Calculated properties

At the r2SCAN with a full core hole level, an O atom (neighbours Zn at 1.90 Å (which has 4 O), Ga at 1.96 Å (6 O), In at 2.09 Å (6 O)) in low-density a-InGaZnO4 (ρ = 5.53 g/cm³) (defect-free, melt-quenched sample 7, broadened by 1 eV, energy scale aligned to the experimental peak of ZnO) (remark: not checked against measurements; a learned potential made the glass) shows an O K-edge XAS peak cross-section (1st of 5 peaks) of 1.03 Mb, a X-ray absorption cross-section σ at the 2nd of 5 O K-edge peaks of 0.61 Mb, an oxygen K-edge X-ray absorption cross section at peak 3 of 5 of 0.64 Mb, an O K-edge XAS intensity at the top of peak 4 of 5 (as a cross section) of 0.68 Mb and an O K-edge XAS intensity at the top of peak 5 of 5 (as a cross section) of 0.42 Mb.

At the PBEsol on r2SCAN geometries level, Al3Ru2 (I4/mmm, tetragonal) shows an enthalpy of formation of -0.67 eV per atom.

According to PBEsol ΔSCF on HSE06 geometries, a Ge atom (bonded to 2 Ge at 2.46 Å and 1 Si at 2.46 Å; 3.6 Å from the defect's centre; 4.7 Å into the Si0.5Ge0.5 from the interface) at a Si vacancy (charge -2; 2.1 Å into the Si0.5Ge0.5 from the interface) in a stack of pseudomorphic Si0.5Ge0.5 layer on the Si(001) substrate (remark: atoms' shifts narrowly missed their lab check; one small model of the interface) has a Ge 2p core-level shift relative to the same atom in the defect-free structure of -0.83 eV, an initial-state Ge 2p binding energy shift relative to the same atom in the defect-free structure of -0.75 eV and a final-state component of the Ge 2p CLS vs. the same atom in the defect-free cell of -0.08 eV.

At the RPBE level, aluminium arsenide (F-43m, cubic) (under (111)[-1-12] shear, all other stress components relaxed) shows a shear component of the Cauchy stress at an imposed shear strain of 21% of 8.12 GPa, a shear component of the Cauchy stress at an imposed shear strain of 24.5% of 9.27 GPa and a shear component of the Cauchy stress at an imposed shear strain of 28% of 9.97 GPa.

According to HSE06, boron incorporated on the phosphorus sublattice (B_P) in Al3InP4 (P-43m, cubic) (ordered alloy) has a spectral width of the emission at T = 300 K (e⁻ capture, initial q = -1) of 0.32 eV.

At the RPBE//r2SCAN+rVV10 level, the reaction O-InMe2* + OH → O-InMe(OH)* + Me (ligand's substitution by a radical; following O-H* + InMe3 → O-InMe2* + CH4; the grafted In is bonded to one O and one OH of the surface) on α-cristobalite SiO2(101) slab with 4.9 single Si–OH groups per square nanometer of surface (simulation cell of area 1.63 nm²) (remark: not checked against measurements) shows a reaction energy from separated reactants to separated products of -1.40 eV, a reaction energy at the best site found, after byproduct desorption and relative to the separated reactants of -1.53 eV, a net energy change for adsorption plus surface reaction, starting from separated reactants and excluding product desorption of -1.43 eV and an E_des of the gas-phase product of 0.03 eV.

At the ωB97M-V/SMD//B3LYP-D4 level, hydrolysis of the B-O bond in B(OH)2-OSi(OH)3 (a borosilicate glass cluster model) by water in aqueous solution (microsolvated by 2 additional waters, in pure water, associative channel) (remark: this method missed its lab check) shows a ΔE(IM3, adduct) relative to separated reactants of 7.5 kJ/mol, an electronic energy of the fourth transition state relative to the separated reactants (B-O breaks and H transfer) of 10.5 kJ/mol and an electronic energy of the product complex relative to the isolated reactants of -45.5 kJ/mol.

Measurements on TiSi2 (Fddd) find a work function of 3.95 eV. At the r2SCAN level, the (010) surface of titanium disilicide (Cmcm, orthorhombic) (C49 structure, axes a < c < b, 20.3 Å slab, relaxed in the 1×1 cell, cut between atomic planes 1.57 Å apart, with Si outermost on both sides) shows an E_vac − EF of 4.18 eV.

At the LDA on r2SCAN+rVV10 geometries level, a shorted capacitor of wurtzite AlN (0001) between Ru(0001) electrodes (8 cation planes thick, hcp Ru strained to fit the film, abrupt single-domain model, with 1/3 N removed for each outermost cation at its top interface) (remark: not checked against measurements; a band edge may be pinned at the Fermi level; such voltages were far off in lab checks, mostly with the wrong sign) shows a (φn^top − φn^bottom)/e at zero displacement field of -1.58 V.

At the LDA level, PbSnO3 with the perovskite structure (single-domain R3c phase at 0 K, strain fixed at the stress-free geometry, pseudocubic a ≤ b ≤ c) (remark: not checked against measurements; the cell is polar, so this may be a frozen ferroelectric's response) shows a ΔD/(ε0 ΔE) along b between E = ±1 MV/cm of 51.5, an electric-field-induced polarisation at 1 MV/cm along the stiffer of +b and −b of 4.05 μC/cm², a charged energy density for a b-axis field of 1 MV/cm with the dielectrically stiffer polarity of 1.93 J/cm³, a ΔPb from 0 to 1 MV/cm (E ∥ b, softer sense) of 4.89 μC/cm² and a dielectric energy density at 1 MV/cm applied in the more easily polarised sense of the b axis of 2.52 J/cm³.

According to binary-encounter-Bethe (BEB) theory on G0W0 levels//ωB97X-D3(BJ), gaseous BCl(NMe3) (name: chloro(trimethylamine)boron) (remark: not checked against measurements) has a kiz (Maxwellian, Te = 2 eV) of 1.3e-15 m³/s, a kiz (Maxwellian, Te = 3 eV) of 6.4e-15 m³/s, a kiz (Maxwellian, Te = 5 eV) of 3e-14 m³/s and a kiz (Maxwellian, Te = 10 eV) of 1.3e-13 m³/s.

According to HISS, tellurium incorporated on the oxygen sublattice (Te_O) in bixbyite diindium trioxide (Ia-3, cubic) (net magnetization 1 μB (q = +3), 0 μB (q = +2), metastable geometry for q = +2) (remark: it has rearranged away from the named sites; one charge is never the lowest (negative U); such values missed their lab check) has an E_rel (q = +3, from the q = +2 geometry) of 1.21 eV, a Huang–Rhys factor in charge state +3, starting from the geometry of charge state +2 of 48, an effective phonon frequency ħΩ for charge state +3 in the +3/+2 configuration coordinate diagram of 22 meV, an E_rel (q = +2, from the q = +3 geometry) of 1.22 eV, a Huang–Rhys factor in charge state +2, starting from the geometry of charge state +3 of 54 and an effective phonon frequency ħΩ for charge state +2 in the +3/+2 configuration coordinate diagram of 20 meV.

At the r2SCAN+rVV10 on rev-vdW-DF2 geometries level, an ordered monolayer of the alcohol C12H26O (R-OH → RO* + ½ H2, R = dodecyl) on bare Ag(111) (3.97 molecules per nm², 2 per cell) (remark: this kind of calculation missed its lab check; such changes were mostly too negative) shows a work function difference (coated minus uncoated) of -0.80 eV.

According to RPBE//rev-vdW-DF2, the reaction SiH2I2* → SiH2I* + I* on Co/Si-terminated CoSi(100) precovered with 3.4 CH2CHCH2 per nm² (1.17 nm² cell) (remark: the layer rearranges into a higher form than its reference, and a lower one may exist; it may split as it lands; the barrier may be too high, as the path starts above the reactants' lowest state; the reactant is unbound in this method, so this means little) has an intrinsic activation energy of the surface step, from the adsorbed reactant of 0.67 eV.

At the LDA level, polar orthorhombic (Pca21) HfO2 with Sr on 3.12% of the cation sites and Mo on 3.12% of the cation sites (stress-free, one quasi-random Hf30SrMoO64 cell, single domain, axis 1 the long one and 3 along the polarization as counted from fluorite) (remark: not checked against measurements) shows a C44 of 91 GPa, a C55 of 94 GPa and a C66 of 135 GPa.

According to RPBE, hafnium(IV) oxide (Pca2_1, orthorhombic) (polar orthorhombic phase (b < c < a), resolved shear on (001) in [100], other stresses zero) has a shear component of the Cauchy stress at an imposed shear strain of 1.4% of 0.91 GPa, a shear component of the Cauchy stress at an imposed shear strain of 2.4% of 1.51 GPa, a shear component of the Cauchy stress at an imposed shear strain of 3% of 1.75 GPa, a shear component of the Cauchy stress at an imposed shear strain of 3.5% of 1.91 GPa and a shear component of the Cauchy stress at an imposed shear strain of 3.9% of 1.91 GPa.

According to rev-vdW-DF2, H2O on EtCp-precovered Ir(211) (1.6 EtCp/nm²) (A = 1.82 nm²) (remark: this method missed its lab check on clean surfaces; the clean surface's cell may differ in width) has a change in E_ads with respect to the pristine surface (positive = less strongly bound) of 0.09 eV.

At the TASK level, an interstitial H atom close to the interface of amorphous SiO2 with single-layer MoS2 (0.4 Å from interface 2 on the monolayer MoS2 side, q = +1: bonded to 1 O, q = -1: bonded to 1 S) (remark: one site in one model; one charge is only metastable; includes a wider rearrangement of the stack; the same calculation in HSE06 missed its lab check) shows a defect level (+1/-1) above the valence band edge of monolayer MoS2 of 1.77 eV.

At the PW6B95-D3(BJ)//ωB97X-D3(BJ) level, the gas-phase oxidative addition Ru(CH3)Cp(CO) + Cl2 → Ru(CH3)CpCl2(CO) (remark: the same calculation in ωB97M-V missed its lab check on transition metals' reaction enthalpies) shows a ΔH_rxn at 298 K of -252.8 kJ/mol.

According to PBEsol on HSE06 geometries, the zinc–manganese complex (Zn_Ga–Mn_Ga) in gallium mononitride (charge +1, spin 1, about Cs symmetry, nucleus: Ga with 4 N at 1.93 to 2.03 Å, 3.2 Å from the atom with the most spin) (remark: the isotropic part lacks core polarization) has a ⁶⁹Ga isotropic hyperfine coupling of 23.1 MHz and a dipolar hyperfine coupling T(⁶⁹Ga) (A∥ = A_iso + 2T) of 1.96 MHz.

At the PBEsol on r2SCAN geometries level, Ag_i in amorphous La2O3 (+1 charge state, Fermi level at the middle of the gap, averaged over supercells using the most stable site in each) (remark: not checked against measurements; a learned potential made the glass; the glass settled further in some cells) shows an insertion energy relative to bulk Ag of 0.92 eV and an insertion energy relative to an isolated Ag atom of -2.17 eV.

At the HSE06-D3(BJ)//r2SCAN+rVV10 level, the etch step CF3I(g) → CF3 (on 1 O) + I (on 2 Zn) (CF3I breaking its C-I bond) on clean wurtzite ZnO(10-10) surface (in-plane cell area of 1.34 nm²) (remark: not checked against measurements) shows an activation barrier relative to the adsorbed reactants of 1.94 eV, a ΔE‡ measured from the separated reactants of 0.98 eV and a back-reaction barrier of 4.13 eV.

At the r2SCAN+rVV10 level, WCl5 adsorbed on Si0.5Ge0.5(100), with OH on each dimer's Si and H on its Ge, on alternate sides of the row (coverage 0.82 per nm², intact) (remark: the gap nearly closes, so it's sensitive to the cell and method; one random arrangement of the alloy) shows an energy cost of deforming the surface to its adsorbed geometry of 0.24 eV, an E_def(adsorbate) of 0.57 eV, an interaction energy between the distorted adsorbate and distorted surface of -2.16 eV, a nonlocal dispersion contribution to the adsorption energy of -0.48 eV, an adsorption ΔZPE of 0.02 eV and a highest harmonic ν̃ of the adsorbate of 390 1/cm.

At the RPBE on r2SCAN geometries level, Pt migration by the vacancy mechanism in IrO2 (P42/mnm) (on Ir's site, paired with a vacancy of Ir, rich limits set by the pure elements or spontaneous vacancies, ignoring other compounds) (remark: the same calculation in r2SCAN missed its lab check; a structure wasn't relaxed in its final electronic state; diffusion in real samples may be far faster) shows a Q with thermal equilibrium vacancies (Ir-rich limit) of 6.20 eV and a Q with thermal equilibrium vacancies (O-rich limit) of 4.37 eV.